Calculated properties

NbWB₂ [No. 38] | PBEsol (remark: doubtful) | mean Fermi velocity 5.948 10⁵ m/s
PdCu [No. 59], keeping the PdAg lattice | r2SCAN | mean Fermi velocity 4.303 10⁵ m/s | shear modulus (Hill average) 21.71 GPa | Young's modulus (Hill average) 57.30 GPa | Poisson's ratio (Hill average) 0.320 | longitudinal speed of sound in a polycrystal 3.047 km/s | transverse speed of sound in a polycrystal 1.569 km/s
AuSnSb [No. 216] | MS2 | mean Fermi velocity 6.703 10⁵ m/s
indium bismuthide [No. 187], under uniaxial strain of +2% in the [0001] direction | PBEsol | mean Fermi velocity 9.678 10⁵ m/s | energy relative to the unstrained cell 2.252 meV/atom | uniaxial stress, positive in tension 1.313 GPa
WCu₃ [No. 225], -2.4% isotropic strain within the (001) plane | PBEsol | mean Fermi velocity 3.446 10⁵ m/s | energy relative to the unstrained cell 0.740 meV/atom | mean in-plane stress, positive in tension -0.073 GPa
NiAs-type scandium monotelluride [No. 194], under uniaxial strain of -2.4% in the [112̄0] direction, other dimensions fixed | LDA (remark: doubtful) | mean Fermi velocity 2.893 10⁵ m/s
Au3Cu [Pm-3m] | r2SCAN | mean Fermi velocity 8.970 10⁵ m/s
Ni₂AuZn [No. 139], -1.5% isotropic strain within the (001) plane | PBEsol | mean Fermi velocity 3.029 10⁵ m/s | energy relative to the unstrained cell 2.017 meV/atom | mean in-plane stress, positive in tension -1.673 GPa
yttrium arsenide [No. 221], keeping the YSb lattice | MS2 (remark: doubtful) | mean Fermi velocity 3.839 10⁵ m/s
HfRu₂Cu [No. 123], pressurized to 12 GPa | AM05 (remark: doubtful) | mean Fermi velocity 3.421 10⁵ m/s
hcp magnesium [No. 194] | r2SCAN | mean Fermi velocity 10.50 10⁵ m/s
PtPdAgIn [Pmmm] | WC (remark: doubtful) | mean Fermi velocity 5.800 10⁵ m/s
MgSe₂ [No. 164] | r2SCAN | mean Fermi velocity 4.284 10⁵ m/s
chromium(II) sulfide [No. 194] | PBEsol (remark: not the ground state; doubtful) | mean Fermi velocity 3.139 10⁵ m/s
NaCl-type zirconium monosulfide | LDA | mean Fermi velocity 8.143 10⁵ m/s | energy relative to the P4/nmm structure 72.57 meV/atom
PuRh₃ [No. 221] | HSE06 | mean Fermi velocity 2.985 10⁵ m/s
PbGa2 [I4/mmm] | BEEF-vdW (remark: doubtful) | mean Fermi velocity 11.60 10⁵ m/s
NbAu₂ [No. 191], +2% isotropic strain within the (0001) plane | r2SCAN (remark: doubtful) | mean Fermi velocity 5.783 10⁵ m/s
B2 iron monosilicide | N12 (remark: doubtful) | mean Fermi velocity 1.835 10⁵ m/s
ZnIr2Ge [Fm-3m] | LDA (remark: doubtful) | mean Fermi velocity 3.485 10⁵ m/s
L21 TiFe₂Ga, -0.75% isotropic strain within the (001) plane | r2SCAN (remark: doubtful) | mean Fermi velocity 2.707 10⁵ m/s | spin polarisation near the Fermi level -38.03 % | largest spin moment on one atom 2.507 μB | energy relative to the unstrained cell -12.09 meV/atom | mean in-plane stress, positive in tension 0.528 GPa
Zr₂SnB [No. 166] | HSE06 (remark: doubtful) | mean Fermi velocity 7.009 10⁵ m/s
AuAgIn₂ [No. 156], pressurized to 1 GPa | PBEsol (remark: doubtful) | mean Fermi velocity 9.562 10⁵ m/s
L12 PtCu₃ | r2SCAN+SOC (remark: doubtful) | mean Fermi velocity 5.102 10⁵ m/s
HfV2In [P4/mmm], on the lattice of HfZr2In | AM05 (remark: doubtful) | mean Fermi velocity 1.709 10⁵ m/s
GaSnBi₂ [No. 225] | LAK (remark: doubtful) | mean Fermi velocity 8.815 10⁵ m/s
USn [No. 166] | PBEsol | mean Fermi velocity 2.362 10⁵ m/s | spin polarisation near the Fermi level 59.90 % | largest spin moment on one atom 1.798 μB | energy relative to the P4/mmm structure -19.91 meV/atom
diniobium carbide [No. 164] | WC (remark: doubtful) | mean Fermi velocity 2.825 10⁵ m/s
Ni3Ga [I4/mmm], +0.75% uniaxial strain along [110] | PBEsol | mean Fermi velocity 1.819 10⁵ m/s | energy relative to the unstrained cell 0.205 meV/atom | uniaxial stress, positive in tension 1.128 GPa
L1₂-ordered Pt₃Ag, under uniaxial strain of -1% in the [110] direction | PBEsol | mean Fermi velocity 4.331 10⁵ m/s | energy relative to the unstrained cell 0.946 meV/atom | uniaxial stress, positive in tension -2.055 GPa
iron(II) sulfide [No. 194] | LDA (remark: doubtful) | mean Fermi velocity 2.572 10⁵ m/s
PdCd [No. 221] | rev-vdW-DF2 (remark: doubtful) | mean Fermi velocity 7.853 10⁵ m/s